First-principles data

With HSE06, we obtain for Ta on Hf's site next to Y on Hf's site in HfZrO4 (Pc) (an ordered alloy, in its lowest form at each charge) (remark: its two charges lie on unlike sites or axes; not checked against measurements) a transition level above valence band (0/-1) of 4.86 eV, a pressure coefficient of the transition level's height above the valence band (0/-1) of 11 meV/GPa and a pressure coefficient of the transition level's depth below the conduction band (0/-1) of 0 meV/GPa. With HSE06 on r2SCAN geometries, we obtain for one extra Co atom in carbon-doped silicon oxide (SiCOH) with a 1:3 methyl-to-Si ratio (ensemble mean over amorphous models, lowest-energy site in each) (remark: not checked against measurements; the glass is a bond-switching model) a transition level above valence band (+2/+1) of 2.44 eV, a transition level above valence band (+1/0) of 4.63 eV and a transition level above valence band (0/-1) of 5.76 eV. With r²SCAN, we obtain for silicon-site platinum (Pt_Si) in 3C-carborundum (F-43m) (lowest formation energy configuration for each q) (remark: the spin is unsure; not checked against measurements) a transition level above valence band (+1/0) of 0.93 eV, a pressure coefficient of the transition level's height above the valence band (+1/0) of 4 meV/GPa and a pressure coefficient of the transition level's depth below the conduction band (+1/0) of -6 meV/GPa. With HSE06, we obtain for Pt on Si's site next to S on Si's site in diamond cubic Si (Fd-3m) (net spin 1 μB at charge +1 and 2 μB at charge 0) (remark: the spin is unsure) a transition level above valence band (+1/0) of 0.69 eV and a transition level below conduction band (+1/0) of 0.45 eV. With DD-RSH-CAM, we obtain for zirconium-site rhenium (Re_Zr) in ZrSiO4 (zirconium(IV) silicate) (I41/amd) (remark: spin-orbit coupling matters here, and is left out; less sure for a partly filled d or f shell; a charge may not be stable) a transition level above valence band (-1/-2) of 7.03 eV and a transition level below conduction band (-1/-2) of 0.97 eV. With rev-vdW-DF2, we obtain for In_Se in free-standing monolayer 1T-PtSe2 (remark: such values missed their lab check) a transition level above valence band (+1/0) of 0.51 eV, a transition level below conduction band (+1/0) of 0.79 eV, a transition level relative to the vacuum level (+1/0) of -5.35 eV, a transition level above valence band (0/-1) of 0.93 eV, a transition level below conduction band (0/-1) of 0.38 eV and a transition level relative to the vacuum level (0/-1) of -4.93 eV. Calculations on an Mo atom dissolved interstitially in amorphous Ge2As3Se5 (ensemble mean over amorphous models, lowest-energy site in each) with r2SCAN+rVV10 on r2SCAN geometries (remark: not checked against measurements; a learned potential made the glass; the guest binds to a flaw of the glass in some cells) yield a transition level above valence band (+3/+1) of 0.07 eV and a transition level above valence band (+1/0) of 0.11 eV. With r2SCAN with HSE06 band edges + a polaron self-interaction correction, we obtain for aluminum-site strontium (Sr_Al) in ordered In0.25Al0.75As (P-43m) (ordered phase of the alloy) (remark: this method missed its lab check) a transition level above valence band (0/-1) of 0.61 eV and a transition level below conduction band (0/-1) of 1.54 eV. With r2SCAN+rVV10 with HSE06 band edges + a hydrogenic model with r2SCAN's band mass, we obtain for lead-site gold (Au_Pb) in galena (lead monosulfide) (remark: spin-orbit coupling matters here, and is left out; less sure for a partly filled d or f shell; this method missed its lab check) a transition level above valence band (0/-1) of 0.00 eV and a transition level below conduction band (0/-1) of 0.80 eV. With r²SCAN, we obtain for Al on Y's site next to Si on Y's site in cubic Y2O3 (Ia-3) (in its lowest form at each charge) (remark: its two charges lie on unlike sites or axes; not checked against measurements) a transition level above valence band (+1/-1) of 4.06 eV, a pressure coefficient of the transition level's height above the valence band (+1/-1) of 54 meV/GPa and a pressure coefficient of the transition level's depth below the conduction band (+1/-1) of -27 meV/GPa. With G₀W₀@r2SCAN + r2SCAN relaxation energies, we obtain for a gold interstitial defect (Au_i) in wurtzite beryllium monoxide (remark: a lower state may be missing; spin-orbit coupling matters here, and is left out; less sure for a partly filled d or f shell; the carriers may be the host's own; the host's gap may be too narrow; the guest may have taken a host atom's site; not converged with the cell's size; not checked against measurements) a transition level above valence band (+1/-1) of 6.66 eV. With HSE06 on r2SCAN geometries, we obtain for an Ni atom dissolved interstitially in amorphous AlN (ensemble mean over amorphous models, lowest-energy site in each) (remark: not checked against measurements; a learned potential made the glass; charge or spin leaves the guest in some cells; inside a band) a transition level above valence band (+3/+2) of -0.09 eV. Calculations on hafnium-site titanium paired with a nitrogen interstitial defect (Ti_Hf–N_i) in monoclinic hafnium(IV) oxide (P21/c) (total magnetic moment 0 μB for q = +3 and 1 μB for q = +2, metastable configuration at q = +3) with HSE06 yield a transition level above valence band (+3/+2) of 1.29 eV and a transition level below conduction band (+3/+2) of 4.43 eV. With HISS, we obtain for a gold interstitial defect (Au_i) in GaAs (gallium monoarsenide) (total magnetic moment 1 μB for q = 0 and 0 μB for q = -1, metastable configuration at q = -1) (remark: one charge is never the lowest (negative U); this method missed its lab check) a transition level above valence band (0/-1) of 1.29 eV and a transition level below conduction band (0/-1) of 0.42 eV. With HSE06, we obtain for scandium-site beryllium (Be_Sc) in cubic scandium sesquioxide (Ia-3) (Wyckoff 24d, CN = 6 (O), d_avg = 2.12 Å) (remark: the host's gap may be too narrow; not checked against measurements) a transition level above valence band (+3/+1) of 0.91 eV, a transition level below conduction band (+3/+1) of 4.80 eV, a transition level above valence band (+1/-1) of 1.45 eV and a transition level below conduction band (+1/-1) of 4.27 eV. Calculations on Rh on Ti's site in tetragonal PbTiO3 (P4mm) with r2SCAN with HSE06 band edges (remark: less sure for a partly filled d or f shell; a lower state may be missing; the host's gap is unsure) yield a transition level above valence band (-1/-2) of 2.34 eV and a transition level below conduction band (-1/-2) of 0.71 eV. With PBEsol on r2SCAN geometries, we obtain for an added Cr atom in a-SiCN:H (H content 39 at.%) (ensemble mean over amorphous models, lowest-energy site in each) (remark: not checked against measurements; the glass is a bond-switching model; inside a band) a transition level above valence band (+3/+2) of -0.72 eV. With HSE06, we obtain for cadmium-site tin (Sn_Cd) in CdTe (cadmium(II) telluride) (lowest formation energy configuration for each q) (remark: not checked against measurements) a transition level above valence band (+2/+1) of 0.66 eV, a pressure coefficient of the transition level's height above the valence band (+2/+1) of -6 meV/GPa and a pressure coefficient of the transition level's depth below the conduction band (+2/+1) of 92 meV/GPa. Measurements on CdTe (F-43m) find a defect level above the valence band of 0.8 eV (for Sn, deep donor, Sn2+/3+ level). Calculations on a cobalt interstitial defect (Co_i) in ordered AlSb0.75As0.25 (P-43m) (ordered phase of the alloy) with DD-RSH-CAM (remark: a lower state may be missing; spin-orbit coupling matters here, and is left out; a less sure level; may be too deep; less sure for a partly filled d or f shell; this method missed its lab check) yield a transition level above valence band (+1/0) of 1.39 eV and a transition level below conduction band (+1/0) of 0.08 eV. With HSE06, we obtain for a vacancy of Sn beside an adatom of H in free-standing monolayer 1T-SnS2 (remark: such values missed their lab check) a transition level above valence band (-1/-2) of 3.14 eV, a transition level below conduction band (-1/-2) of -0.62 eV and a transition level relative to the vacuum level (-1/-2) of -4.30 eV. With HSE06, we obtain for CH on S's site in free-standing monolayer GaS (remark: such values missed their lab check) a transition level above valence band (+1/0) of 0.69 eV, a transition level below conduction band (+1/0) of 2.55 eV, a transition level relative to the vacuum level (+1/0) of -6.09 eV, a transition level above valence band (0/-1) of 0.93 eV, a transition level below conduction band (0/-1) of 2.31 eV and a transition level relative to the vacuum level (0/-1) of -5.84 eV. Calculations on zirconium-site tungsten (W_Zr) in monoclinic zirconium(IV) oxide with DD-RSH-CAM (remark: spin-orbit coupling matters here, and is left out; less sure for a partly filled d or f shell) yield a transition level above valence band (-3/-4) of 5.93 eV and a transition level below conduction band (-3/-4) of 0.40 eV. Calculations on aluminum-site rhenium (Re_Al) in ordered Sc0.125Al0.875N (Cm) (ordered alloy, Wyckoff position 2a, coordinated by 4 N at an average distance of 1.91 Å) with DD-RSH-CAM (remark: spin-orbit coupling matters here, and is left out; less sure for a partly filled d or f shell; a charge may not be stable) yield a transition level above valence band (-2/-3) of 5.91 eV and a transition level below conduction band (-2/-3) of 0.09 eV. Calculations on zinc-site tungsten (W_Zn) in ordered Mg0.5Zn0.5O (Pmc21) (ordered phase of the alloy) with DD-RSH-CAM (remark: spin-orbit coupling matters here, and is left out; less sure for a partly filled d or f shell; the host's gap may be too wide) yield a transition level above valence band (+4/+3) of 2.21 eV, a transition level below conduction band (+4/+3) of 3.53 eV, a transition level above valence band (+3/+2) of 3.08 eV, a transition level below conduction band (+3/+2) of 2.66 eV, a transition level above valence band (+2/+1) of 5.16 eV and a transition level below conduction band (+2/+1) of 0.58 eV. Calculations on an Co atom dissolved interstitially in amorphous Al2SiO5 (ensemble mean over amorphous models, lowest-energy site in each) with HSE06 on r2SCAN geometries (remark: not checked against measurements; a learned potential made the glass; charge or spin leaves the guest in some cells; an electronic state is unsure) yield a transition level above valence band (+3/+2) of 0.05 eV. With G₀W₀@r2SCAN + r2SCAN+rVV10 relaxation energies, we obtain for Mo on Sb's site in stibnite Sb2S3 (Pnma) (on the 4c site with 5 S neighbours at a mean 2.70 Å) (remark: less sure for a partly filled d or f shell; a charge may not be stable; not converged with the cell's size; not checked against measurements) a transition level above valence band (+3/+2) of 0.61 eV. Calculations on gallium-site calcium paired with gallium-site zirconium (Ca_Ga–Zr_Ga) in β-gallium sesquioxide (C2/m) (lowest formation energy configuration for each q) with HSEsol (remark: not checked against measurements) yield a transition level above valence band (+1/0) of 0.46 eV, a pressure coefficient of the transition level's height above the valence band (+1/0) of 12 meV/GPa and a pressure coefficient of the transition level's depth below the conduction band (+1/0) of 33 meV/GPa. With r²SCAN, we obtain for nitrogen-site oxygen paired with aluminum-site scandium (O_N–Sc_Al) in AlN (aluminium nitride) (lowest formation energy configuration for each q) (remark: not checked against measurements) a transition level above valence band (+1/0) of 4.19 eV, a pressure coefficient of the transition level's height above the valence band (+1/0) of 12 meV/GPa and a pressure coefficient of the transition level's depth below the conduction band (+1/0) of 30 meV/GPa. With HSE06, we obtain for indium-site magnesium paired with indium-site zirconium (Mg_In–Zr_In) in bixbyite diindium trioxide (lowest formation energy configuration for each q) (remark: not checked against measurements) a transition level above valence band (+1/0) of 0.40 eV, a pressure coefficient of the transition level's height above the valence band (+1/0) of -9 meV/GPa and a pressure coefficient of the transition level's depth below the conduction band (+1/0) of 46 meV/GPa. With DD-RSH-CAM, we obtain for molybdenum-site potassium (K_Mo) in 2H-molybdenum(IV) selenide (P63/mmc) (remark: not converged with the cell's size; a charge may not be stable) a transition level above valence band (+1/0) of 0.07 eV and a transition level below conduction band (+1/0) of 1.31 eV. Calculations on Cd_B–V_N complex in free-standing monolayer h-BN with rev-vdW-DF2 (remark: such values missed their lab check) yield a transition level above valence band (0/-1) of 4.01 eV and a transition level relative to the vacuum level (0/-1) of -1.96 eV. With DD-RSH-CAM, we obtain for Re on Ti's site in rutile TiO2 (P42/mnm) (remark: spin-orbit coupling matters here, and is left out; less sure for a partly filled d or f shell) a transition level above valence band (+3/+2) of 2.15 eV and a transition level below conduction band (+3/+2) of 1.97 eV.